First-principles data

| Formula | Space group | System | Method | Remark | Result |
|---|---|---|---|---|---|
| Sr₂GeAs₂ | #14 | - | r2SCAN meta-GGA | - | hole mass (harmonic mean over directions) 0.973 m_e; median energy of the optical transitions 3.293 eV |
| PtTa | #129 | neutral Ta monovacancy, supercell size: 32 atoms | r²SCAN+SOC | - | density of states within about 0.4 eV of the Fermi level 0.533 states/eV per atom |
| wurtzite-derived MgGeN₂ | - | substitutional B on the Ge site, 1 out of 8 | r2SCAN meta-GGA | - | net spin moment of the cell 1 μB; largest spin moment on one atom 0.343 μB |
| Ni₂Cu₂PtNb | #44 | - | MVS | - | density of states within about 0.4 eV of the Fermi level 0.576 states/eV per atom |
| Al₈CuRu₃ | #71 | - | DFT (PBEsol) | - | density of states within about 0.4 eV of the Fermi level 0.254 states/eV per atom; shear modulus (Hill average) 81.18 GPa; Young's modulus (Hill average) 208.3 GPa; Poisson's ratio (Hill average) 0.283; longitudinal speed of sound in a polycrystal 6.771 km/s; transverse speed of sound in a polycrystal 3.726 km/s |
| MoPAs | #12 | substitutional Se on the P site, 1 out of 12 | DFT (PBEsol) | - | substitution energy 0.89 eV |
| NiSeO₃ | #62 | (100) facet, film thickness 5.8 Å | HISS | not the ground state | calculated band gap 4.46 eV |
| Mo2CSi | P-6m2 | (11-20) surface, 8.9 Å film | r2SCAN meta-GGA | - | density of states within about 0.2 eV of the Fermi level 0.488 states/eV per atom |
| PtRh₃ | #139 | neutral O interstitial, supercell of 32 atoms, under platinum-rich conditions | DFT (PBEsol) | - | formation energy 1.68 eV |
| W3Ge | Pm-3n | neutral Ge vacancy, 32-atom cell | HSE06 hybrid DFT | - | density of states within about 0.4 eV of the Fermi level 0.361 states/eV per atom |
| TaNb2C2 | R-3m | - | PET-OMat-S (machine-learned potential) | - | lowest optical phonon at the zone centre (negative if imaginary) 117.3 cm⁻¹ |
| CaSr₂I₆ | - | neutral Ca monovacancy in a sheet, supercell size: 45 atoms | DFT-LDA | - | net spin moment of the cell 2 μB; largest spin moment on one atom 0.486 μB |
| Zn₃Ba₄Ge | #25 | neutral Zn-on-Ge antisite, supercell size: 32 atoms | HSEsol | - | density of states within about 0.4 eV of the Fermi level 0.738 states/eV per atom |
| NiAu2Zn | P4mm | - | DFT-LDA | doubtful: it includes the strain energy of another functional's geometry | formation energy -0.10 eV per atom |
| Cr₃N₂ | #167 | (0001) facet, film thickness 4.7 Å | HSE06 hybrid DFT | - | calculated band gap 0.00 eV |
| Ni₄Sr₃Sb₄ | #121 | - | r2SCAN meta-GGA | - | density of states within about 0.4 eV of the Fermi level 0.620 states/eV per atom |